DFT results

Q: What does optPBE-vdW give for La4RhO7 (lanthanum rhodium oxide) (C2/m)?
A: The density of states within about 0.4 eV of the Fermi level is 0.329 states/eV per atom.